{"formula": "Ge2SnSiO8", "sg": "Pmmm", "xc": "GGA-PBEsol", "direction-averaged hole mass mh (harmonic mean) [m_0]": 1.430, "shear modulus (VRH average) [GPa]": 127.7, "Young's modulus (Voigt–Reuss–Hill average) [GPa]": 325.0, "Hill-averaged Poisson ratio": 0.273, "longitudinal sound velocity vl (polycrystalline) [km s⁻¹]": 8.286}
{"formula": "tetragonal AuPt4Mn5", "sg": "No. 123", "case": "ISPIN = 1", "xc": "HSE06", "N(E) within ~0.4 eV of EF [states/eV per atom]": 0.654}
{"formula": "tetragonal GaLiCl4", "sg": "No. 82", "xc": "HSE06", "volume per atom [Å^3/atom]": 29.4}
{"formula": "trigonal CrRbS2O8", "sg": "No. 147", "xc": "TASK", "calculated band gap Eg [eV]": 2.56}